At the r²SCAN with HSE06 band edges level, Yb on O-terminated diamond(110) (remark: this method failed its lab check) shows an n-type barrier height of 2.96 eV and a p-type barrier height of 2.33 eV.

According to r²SCAN+rVV10 with HSE06 band edges, the ZrSiTe/Bi₂Se₃ monolayer junction (remark: this method failed a lab check: a barrier's change between two contacts, against spectra) has an n-type barrier height of -0.488 eV.

According to r²SCAN+rVV10 with HSE06 band edges, the TaC(100)/Bi₂Te₃ monolayer junction (remark: this method failed a lab check: a barrier's change between two contacts, against spectra) has an n-type barrier height of -1.045 eV and a p-type barrier height of 1.482 eV.

According to r²SCAN with HSE06 band edges, PdTe on top of InGaAs₂(001) (remark: this method failed its lab check) has an n-type barrier height of 0.04 eV and a p-type barrier height of 0.48 eV.

At the r²SCAN with HSE06 band edges level, W on top of In₂AsP(110) (remark: this method failed a lab check: a barrier's change between two contacts on one III–V crystal; this method failed a lab check: a barrier's change between two nitrides or other such compounds on Si or Ge) shows an n-type barrier height of -0.15 eV and a p-type barrier height of 0.90 eV.

According to r²SCAN+rVV10 with HSE06 band edges, BiNbO₄(010) covered by YH₂(110) (remark: this method failed a lab check: a barrier's change between two metals on one substrate) has an n-type barrier height of 0.77 eV.

At the r²SCAN+rVV10 with HSE06 band edges level, TlI(010) covered by TiC(100) (remark: this method failed a lab check: a barrier's change between two metals on one substrate) shows an n-type barrier height of 1.11 eV.

At the r²SCAN with HSE06 band edges level, PtSn₂ on top of InGaAs₂(001) (remark: this method failed its lab check) shows an n-type barrier height of -0.01 eV and a p-type barrier height of 0.53 eV.

At the r²SCAN with HSE06 band edges level, Gd on top of InAlP₂(110) (remark: this method failed a lab check: a barrier's change between two contacts on one III–V crystal; this method failed a lab check: a barrier's change between two nitrides or other such compounds on Si or Ge; 4f levels left out) shows an n-type barrier height of 0.79 eV and a p-type barrier height of 1.44 eV.

At the r²SCAN with HSE06 band edges level, Zn on β-Ga2O3(-201) (remark: this method failed its lab check) shows an n-type barrier height of 0.51 eV and a p-type barrier height of 3.68 eV.

At the r²SCAN with hybrid band edges level, Sc₀.₈Mg₀.₂O₁.₄ deposited on 4H-SiC (remark: a learned potential made the glass; this method failed a lab check: barrier for electrons) shows a conduction-edge offset (Sc₀.₈Mg₀.₂O₁.₄ minus 4H-SiC) of 0.738 eV.

At the r²SCAN+rVV10 with HSE06 band edges level, monolayer BiOCl on HfTe2 (remark: this method failed a lab check: a barrier's change between two contacts, against spectra) shows an n-type barrier height of 0.079 eV.

According to r²SCAN with hybrid band edges, Zr₀.₃Ti₀.₇O₂ deposited on InSb (remark: a learned potential made the glass; this method failed its lab check) has a conduction-edge offset (Zr0.3Ti0.7O2 minus InSb) of 2.017 eV.

According to r²SCAN+rVV10 with HSE06 band edges, Fm-3m HfN(100) on Fm-3m PbS(100) (remark: this method failed a lab check: a barrier's change between two metals on one substrate) has an n-type barrier height of 0.05 eV.

According to r²SCAN+rVV10 with HSE06 band edges, Pt(111) on LaInO3(010) (orthorhombic perovskite structure) has an n-type barrier height of 2.42 eV.

According to r²SCAN with HSE06 band edges, WSi2 on Ga2AsSb(110) (remark: this method failed a lab check: a barrier's change between two contacts on one III–V crystal; this method failed a lab check: a barrier's change between two nitrides or other such compounds on Si or Ge) has an n-type barrier height of 0.07 eV and a p-type barrier height of 0.35 eV.